Compound; Space group; Functional; Remark; Calculated band gap E_g [eV]
GaSm3O6; Cmc21; hybrid DFT (HSE06); 4f levels left out; 5.3